{"compound": "ScInN2", "space_group": "P4/mmm", "system": "+5.4% shear strain between [001] and [110]", "method": "MS2", "computed direct gap Eg,dir [eV]": 0.883}